Within rev-vdW-DF2, CHCCHC* → CCHCC* + H* on Si-terminated HfSi(210) (b < c < a) (remark: not checked against measurements) is found to have a reaction energy for separately adsorbed reactants and products of 0.54 eV.

Ge at the Mo/SiO$_2$ coincidence phase boundary, (110) plane of Mo against the O-terminated (0001) plane of α-quartz SiO$_2$ (substituting on the most compressed Mo site, one solute atom per 1.19 nm², matched at 17:6 surface cells, rotated by 4.7°, SiO$_2$ strained by -0.9% and -4.3%) was studied in r2SCAN meta-GGA (remark: not checked against measurements; an idealized interface, with no sites tried inside the SiO2; the partner has distorted), where its segregation energy relative to a substitutional site in bulk Mo (negative = favorable segregation) equals -0.09 eV.

A Zn atom (bonded to 4 O at 1.93 to 1.99 Å) in amorphous In-Zn oxide (In:Zn = 5:1) (defect-free, quenched sample 3) was studied in r2SCAN meta-GGA (remark: such values missed their lab check; a learned potential made the glass), where its zinc-67 quadrupolar coupling C_Q equals 18.8 MHz and its quadrupolar asymmetry parameter η$_Q$ equals 0.66.

The Y-P pair (Y$_\text{Hf}$–P$_\text{Si}$) in zircon-type hafnium silicate (charge +1, spin 1/2, about Cs symmetry, nucleus: Y with 8 O at 2.19 to 2.48 Å, part of the defect, 2.48 Å from the atom with the most spin) was studied in r²SCAN on HSE06 geometries, where its net unpaired spin inside the atomic Voronoi polyhedron equals -0.004 electrons.

Within r2SCAN meta-GGA, an O atom (neighbours Ga at 1.88 Å (which has 4 O), Ga at 1.92 Å (3 O), Ga at 1.96 Å (5 O); 5.45 Å from the defect) at an O vacancy holding one H (charge 0; as H on metal; the missing O was bonded to 1 In and 2 Ga; nearest metals Ga at 1.8 Å, Ga at 2.2 Å, In at 2.4 Å, In at 3.2 Å and In at 3.7 Å) in a-InGaZnO$_4$ (cooling rate 3 K/ps) (remark: a learned potential made the glass; it may ionize in a larger cell; this form is never the stable one in HSE06) is found to have a s contribution to the local spin moment in the PAW sphere of 0.010 electrons and a p-orbital spin population in the atom's PAW sphere of 0.052 electrons.

The Ti-C pair (Ti$_\text{Si}$–C$_\text{Si}$) in 4H-silicon carbide (4H polytype, charge -1, C1 symmetry, local vibrational mode: the highest of 5, mostly of atoms other than the defect's C, in a phonon gap) was studied in r2SCAN meta-GGA (remark: its lab check passed, but had no case like this), where its mode frequency (harmonic) equals 716 1/cm and its harmonic wavenumber for a supercell of 96 lattice sites with single-k-point sampling equals 713 1/cm.

Within harmonic transition-state theory on RPBE//rev-vdW-DF2, COH* ⟶ CO* + H* on the Si-terminated ZrSi$_2$(021) surface (c < a < b) is found to have a log10(k$_f$/s⁻¹) at 200 °C of 6.7, a log10(k$_f$/s⁻¹) at 300 °C of 7.7, a log10(k$_f$/s⁻¹) at 400 °C of 8.4 and a log10 of the reverse rate constant in s⁻¹ at 300 °C, per site at unit coverages of -1.2.

Within DD-PBE0 on HSE06 geometries, substitutional Y on the Ge site (Y$_\text{Ge}$) in α-quartz germanium dioxide (charge +1, spin 1, about C1 symmetry, nucleus: Ge with 4 O at 1.73 to 1.78 Å, 1.78 Å from the atom with the most spin) (remark: a lower, rearranged state exists; the ground state is unsure) is found to have a germanium-73 quadrupole coupling constant (QCC) of -9.73 MHz and a net unpaired spin inside the atomic Voronoi polyhedron of -0.006 electrons.